{"formula": "Co(EtCp)2 adsorbed on Si-terminated CoSi2(111)", "xc": "rev-vdW-DF2", "ΔZPVE on adsorption [eV]": 0.1, "net Bader charge of the adsorbate [e]": 0.62, "work-function difference between the surface with and without the adsorbate, one adsorbate per 1.49 nm² [eV]": -2.09, "highest harmonic wavenumber of the adsorbate [cm^-1]": 3145}
{"formula": "titanium silicocarbide", "sg": "P6_3/mmc", "xc": "r2SCAN", "remark": "not checked against measurements", "closed electron pocket share of the Fermi surface area [%]": 60, "S_F,open/S_F,total [%]": 40}
{"formula": "parallel-stacked bilayer HfSe2 (AbC AbC)", "case": "stacking listed bottom to top, anions in uppercase", "xc": "HSE06 on r2SCAN+rVV10 geometries", "remark": "not checked against measurements", "calculated band gap [eV]": 1.2}
{"formula": "gas-phase dissociative ionization e⁻ + GaCl3(SMe2) → GaCl3 + Me2S⁺ + 2 e⁻", "xc": "PBE0-D3(BJ)//ωB97X-D3(BJ)", "remark": "not checked against measurements", "thermochemical threshold at 0 K [eV]": 9.64}
{"formula": "gas-phase reaction Hf(NMe2)2(OiPr)2 → Hf(NMe2)(OiPr)2 + NMe2", "xc": "a collision-limit estimate on CCSD(T)//PBE0-D3(BJ)", "remark": "not checked against measurements", "log₁₀ of the upper-bound high-pressure-limit rate coefficient in s⁻¹ at 200 °C": -22.8, "log₁₀ of the upper-bound high-pressure-limit rate coefficient in s⁻¹ at 300 °C": -15.5, "log₁₀ of the upper-bound high-pressure-limit rate coefficient in s⁻¹ at 400 °C": -10.3}
{"formula": "wurtzite Al0.75Sc0.25N with Ti on 12.5% of the cation sites and compensating vacancies on 4.17% of the cation sites", "case": "stress-free, one quasi-random Al28Sc12Ti6N48 cell, single domain", "xc": "PBEsol", "remark": "the same calculation in r2SCAN+rVV10 missed its lab check; uncertain, as one strain is very soft", "d31 [pm/V]": -32.5, "d15 [pm/V]": -1.2}
{"formula": "layered hexagonal Al0.67Sc0.33N (layers constrained to be planar) co-doped with 4.17% Mg on the cation sublattice and 4.17% O on the anion sublattice", "case": "no applied stress, one SQS realization with cell contents Al30Sc16Mg2N46O2", "xc": "PBEsol", "remark": "not checked against measurements", "energy difference from the wurtzite phase, E − E_wurtzite [meV per formula unit]": 32.4}
{"formula": "gas-phase reaction TeH(OH) → Te + H2O", "xc": "transition-state theory on CCSD(T)//PBE0-D3(BJ)", "remark": "not checked against measurements; the products need a change of spin", "log10 of the high-pressure-limit rate constant in s⁻¹ at 200 °C": -5.5, "log10 of the high-pressure-limit rate constant in s⁻¹ at 300 °C": -2.2, "log10 of the high-pressure-limit rate constant in s⁻¹ at 400 °C": 0.0}